1. uncovered (0001) face of ruthenium, Hf atom (bonded to 4 F, and to Ru of the surface) of intact adsorbed HfF4, adsorption density 0.99 nm⁻²: r²SCAN+rVV10 shortest bond length Hf-F 1.90 Å, longest bond length Hf-F 2.03 Å, bond length Hf-Ru (to the surface) 2.64 Å, height above the adsorbate-free surface's top heavy atom 2.4 Å
2. Pd2Al3 (space group P-3m1), interstitial Pd: r²SCAN + transition-state theory with r²SCAN vibrations (remark: this method missed its lab check on diffusion in compounds) log10 of the defect's own diffusion coefficient in cm²/s at 300 °C (in the basal plane) -20.0
3. gas-phase dissociative electron attachment e⁻ + GaMe3(PMe3) → GaMe2(PMe3)⁻ + CH3: B2GP-PLYP-D3(BJ)//ωB97X-D3(BJ) (remark: not checked against measurements) thermochemical threshold energy at 0 K 2.83 eV
4. 4H-SiC, Mo_Si, k configuration on the Si sublattice, M(q = +2) = 0 μ_B, M(q = +1) = 1 μ_B: DD-r²SCAN (remark: such values missed their lab check) emission width at 0 K (electron capture at charge +2) 0.40 eV